DFT results

- GdPd2Si in Pnma, No. 62: SevenNet-0 (machine-learned potential) average volume per atom 18.2 Å³/atom
- Zr6IrSe2 in P-62m, No. 189: PBEsol average volume per atom 19.4 Å³/atom
- Fe3Co3Pt in I4mm, No. 107: PBEsol average volume per atom 11.6 Å³/atom
- LaPd4Al3 in C2/m, No. 12: SevenNet-0 (machine-learned potential) average volume per atom 18.0 Å³/atom